- orthorhombic Pd2Sr3Ge3 (Cmcm): r²SCAN interband part of Im ε(ω) at a photon energy of 0.5 eV 38, interband part of Im ε(ω) at a photon energy of 0.75 eV 27, interband part of Im ε(ω) at a photon energy of 1 eV 19, interband part of Im ε(ω) at a photon energy of 1.25 eV 17, interband part of Im ε(ω) at a photon energy of 1.5 eV 17, interband part of Im ε(ω) at a photon energy of 2 eV 11
- monoclinic TlRb2TeSe (P2_1/m): r2SCAN+rVV10 interband part of Im ε(ω) at a photon energy of 3 eV 4.1, interband part of Im ε(ω) at a photon energy of 5 eV 6.0
- rhombohedral Ni2TiZr (R-3m): r²SCAN interband part of Im ε(ω) at a photon energy of 3 eV 15, interband part of Im ε(ω) at a photon energy of 5 eV 9.3
- tetragonal InAg2Sr3 (P4/mmm): r²SCAN interband part of Im ε(ω) at a photon energy of 0.5 eV 47, interband part of Im ε(ω) at a photon energy of 0.75 eV 33, interband part of Im ε(ω) at a photon energy of 1 eV 17, interband part of Im ε(ω) at a photon energy of 1.25 eV 15, interband part of Im ε(ω) at a photon energy of 1.5 eV 8.1, interband part of Im ε(ω) at a photon energy of 2 eV 9.3
- LaNi4Sn2 (I4/mcm): r²SCAN interband part of Im ε(ω) at a photon energy of 3 eV 12, interband part of Im ε(ω) at a photon energy of 5 eV 8.5
- hexagonal InVHfC (P6_3mc): r²SCAN interband part of Im ε(ω) at a photon energy of 0.5 eV 30, interband part of Im ε(ω) at a photon energy of 0.75 eV 30, interband part of Im ε(ω) at a photon energy of 1 eV 27, interband part of Im ε(ω) at a photon energy of 1.25 eV 25, interband part of Im ε(ω) at a photon energy of 1.5 eV 28, interband part of Im ε(ω) at a photon energy of 2 eV 23
- CaIn2N2 (R-3m): r²SCAN interband part of Im ε(ω) at a photon energy of 0.5 eV 8.4, interband part of Im ε(ω) at a photon energy of 0.75 eV 6.1, interband part of Im ε(ω) at a photon energy of 1 eV 5.2, interband part of Im ε(ω) at a photon energy of 1.25 eV 5.4, interband part of Im ε(ω) at a photon energy of 1.5 eV 6.5, interband part of Im ε(ω) at a photon energy of 2 eV 11
- orthorhombic GaPt2La (Pnma): r²SCAN interband part of Im ε(ω) at a photon energy of 3 eV 14, interband part of Im ε(ω) at a photon energy of 5 eV 7.1
- tetragonal Al3GaPt4Sr2 (P-4m2): r²SCAN interband part of Im ε(ω) at a photon energy of 0.5 eV 89, interband part of Im ε(ω) at a photon energy of 0.75 eV 59, interband part of Im ε(ω) at a photon energy of 1 eV 31, interband part of Im ε(ω) at a photon energy of 1.25 eV 25, interband part of Im ε(ω) at a photon energy of 1.5 eV 19, interband part of Im ε(ω) at a photon energy of 2 eV 14
- tetragonal RhLaN (P4_2/mmc): r²SCAN interband part of Im ε(ω) at a photon energy of 3 eV 8.0, interband part of Im ε(ω) at a photon energy of 5 eV 6.5
- monoclinic RhTa2Se6 (C2/m): r2SCAN+rVV10 interband part of Im ε(ω) at a photon energy of 3 eV 9.9, interband part of Im ε(ω) at a photon energy of 5 eV 9.8
- tetragonal Sn3ZnPt12 (P4/mmm): r²SCAN interband part of Im ε(ω) at a photon energy of 0.5 eV 28, interband part of Im ε(ω) at a photon energy of 0.75 eV 21, interband part of Im ε(ω) at a photon energy of 1 eV 28, interband part of Im ε(ω) at a photon energy of 1.25 eV 35, interband part of Im ε(ω) at a photon energy of 1.5 eV 42, interband part of Im ε(ω) at a photon energy of 2 eV 42
- La2Au3Si3 (Pmmn): r²SCAN interband part of Im ε(ω) at a photon energy of 0.5 eV 47, interband part of Im ε(ω) at a photon energy of 0.75 eV 30, interband part of Im ε(ω) at a photon energy of 1 eV 27, interband part of Im ε(ω) at a photon energy of 1.25 eV 21, interband part of Im ε(ω) at a photon energy of 1.5 eV 17, interband part of Im ε(ω) at a photon energy of 2 eV 18
- cubic Al4NbY (F-43m): r²SCAN interband part of Im ε(ω) at a photon energy of 0.5 eV 37, interband part of Im ε(ω) at a photon energy of 0.75 eV 32, interband part of Im ε(ω) at a photon energy of 1 eV 30, interband part of Im ε(ω) at a photon energy of 1.25 eV 30, interband part of Im ε(ω) at a photon energy of 1.5 eV 29, interband part of Im ε(ω) at a photon energy of 2 eV 29
- cubic RhCa4 (Pm-3m): r²SCAN interband part of Im ε(ω) at a photon energy of 3 eV 5.6, interband part of Im ε(ω) at a photon energy of 5 eV 2.1
- monoclinic niobium trisulfide (P2_1/m): r2SCAN+rVV10 interband part of Im ε(ω) at a photon energy of 0.5 eV 19, interband part of Im ε(ω) at a photon energy of 0.75 eV 4.7, interband part of Im ε(ω) at a photon energy of 1 eV 4.2, interband part of Im ε(ω) at a photon energy of 1.25 eV 4.7, interband part of Im ε(ω) at a photon energy of 1.5 eV 4.2, interband part of Im ε(ω) at a photon energy of 2 eV 4.8
- rhombohedral InAu2Mg4 (R-3m): r²SCAN interband part of Im ε(ω) at a photon energy of 3 eV 5.1, interband part of Im ε(ω) at a photon energy of 5 eV 2.9
- tetragonal Ir5NbMg2B2 (P4/mbm): r²SCAN interband part of Im ε(ω) at a photon energy of 3 eV 19, interband part of Im ε(ω) at a photon energy of 5 eV 12
- orthorhombic Ni3Sc2Si5 (Cmc2_1): r²SCAN interband part of Im ε(ω) at a photon energy of 0.5 eV 49, interband part of Im ε(ω) at a photon energy of 0.75 eV 39, interband part of Im ε(ω) at a photon energy of 1 eV 29, interband part of Im ε(ω) at a photon energy of 1.25 eV 24, interband part of Im ε(ω) at a photon energy of 1.5 eV 24, interband part of Im ε(ω) at a photon energy of 2 eV 25
- ScCuIn (P-6m2): r²SCAN interband part of Im ε(ω) at a photon energy of 0.5 eV 7.6, interband part of Im ε(ω) at a photon energy of 0.75 eV 11, interband part of Im ε(ω) at a photon energy of 1 eV 32, interband part of Im ε(ω) at a photon energy of 1.25 eV 29, interband part of Im ε(ω) at a photon energy of 1.5 eV 20, interband part of Im ε(ω) at a photon energy of 2 eV 11
- YSc2As3 (P-3m1): r²SCAN interband part of Im ε(ω) at a photon energy of 0.5 eV 2.7, interband part of Im ε(ω) at a photon energy of 0.75 eV 0.41, interband part of Im ε(ω) at a photon energy of 1 eV 2.9, interband part of Im ε(ω) at a photon energy of 1.25 eV 15, interband part of Im ε(ω) at a photon energy of 1.5 eV 15, interband part of Im ε(ω) at a photon energy of 2 eV 13
- hexagonal Fe6NbGe6 (P6/mmm): r²SCAN interband part of Im ε(ω) at a photon energy of 0.5 eV 29, interband part of Im ε(ω) at a photon energy of 0.75 eV 44, interband part of Im ε(ω) at a photon energy of 1 eV 39, interband part of Im ε(ω) at a photon energy of 1.25 eV 32, interband part of Im ε(ω) at a photon energy of 1.5 eV 23, interband part of Im ε(ω) at a photon energy of 2 eV 28
- tetragonal Ru2BaP2 (I4/mmm): r²SCAN interband part of Im ε(ω) at a photon energy of 0.5 eV 5.2, interband part of Im ε(ω) at a photon energy of 0.75 eV 8.1, interband part of Im ε(ω) at a photon energy of 1 eV 13, interband part of Im ε(ω) at a photon energy of 1.25 eV 14, interband part of Im ε(ω) at a photon energy of 1.5 eV 17, interband part of Im ε(ω) at a photon energy of 2 eV 14
- VPt3 (Pm-3m): r²SCAN interband part of Im ε(ω) at a photon energy of 3 eV 22, interband part of Im ε(ω) at a photon energy of 5 eV 6.6
- hexagonal CuTlTe (P-6m2): r2SCAN+rVV10 interband part of Im ε(ω) at a photon energy of 0.5 eV 1.3, interband part of Im ε(ω) at a photon energy of 0.75 eV 0.41, interband part of Im ε(ω) at a photon energy of 1 eV 0.19, interband part of Im ε(ω) at a photon energy of 1.25 eV 0.15, interband part of Im ε(ω) at a photon energy of 1.5 eV 0.38, interband part of Im ε(ω) at a photon energy of 2 eV 2.9
- tetragonal vanadium beryllide (I4/mmm): r²SCAN interband part of Im ε(ω) at a photon energy of 3 eV 15, interband part of Im ε(ω) at a photon energy of 5 eV 13
- TiNiCuGa (F-43m): r²SCAN interband part of Im ε(ω) at a photon energy of 3 eV 13, interband part of Im ε(ω) at a photon energy of 5 eV 8.9
- rhombohedral AlP3 (R-3m): r²SCAN interband part of Im ε(ω) at a photon energy of 0.5 eV 0.11, interband part of Im ε(ω) at a photon energy of 0.75 eV 0.16, interband part of Im ε(ω) at a photon energy of 1 eV 0.15, interband part of Im ε(ω) at a photon energy of 1.25 eV 1.6, interband part of Im ε(ω) at a photon energy of 1.5 eV 2.1, interband part of Im ε(ω) at a photon energy of 2 eV 15
- orthorhombic AgIrMg4La2 (Amm2): r²SCAN interband part of Im ε(ω) at a photon energy of 0.5 eV 63, interband part of Im ε(ω) at a photon energy of 0.75 eV 42, interband part of Im ε(ω) at a photon energy of 1 eV 31, interband part of Im ε(ω) at a photon energy of 1.25 eV 27, interband part of Im ε(ω) at a photon energy of 1.5 eV 26, interband part of Im ε(ω) at a photon energy of 2 eV 20
- tetragonal Al2Pt2La (P4/nmm): r²SCAN interband part of Im ε(ω) at a photon energy of 3 eV 6.3, interband part of Im ε(ω) at a photon energy of 5 eV 8.1
- rhombohedral CuPd2Mg4 (R-3m): r²SCAN interband part of Im ε(ω) at a photon energy of 3 eV 6.6, interband part of Im ε(ω) at a photon energy of 5 eV 3.5
- orthorhombic Rh5NiHf2 (Pbam): r²SCAN interband part of Im ε(ω) at a photon energy of 0.5 eV 45, interband part of Im ε(ω) at a photon energy of 0.75 eV 49, interband part of Im ε(ω) at a photon energy of 1 eV 48, interband part of Im ε(ω) at a photon energy of 1.25 eV 42, interband part of Im ε(ω) at a photon energy of 1.5 eV 31, interband part of Im ε(ω) at a photon energy of 2 eV 13